Calculated properties

We ran PBEsol on K2Sc6Te9 in P-62m and found that its bulk modulus is 32 GPa.
We ran r2SCAN on Ir8ZnAl7 in Pm-3m and found that its bulk modulus is 252 GPa.
We ran PBEsol on the (10-14) face of ScHfN2 in R-3m and found that its surface energy is 1.56 J/m2.
We ran HSE06 on CsRbSiTe3 in P-1 and found that its calculated least direct gap is 1.99 eV.
We ran r2SCAN+rVV10 on BiNiFeSbS2 in P21 and found that its volume is 18.2 Å³/atom.
When Zn2GaMo3O8 in P43212 is calculated with r2SCAN+U, the density is 6.32 g/cm³ and the energy above competing phases is 6 meV/atom.
We ran r2SCAN+U+rVV10 on RbFe(CO3)(SeO3) in R3 and found that its volume is 13.9 Å³/atom.
We ran HSE06 on Na2Si2O5 in Pccn and found that its calculated least direct gap is 6.42 eV.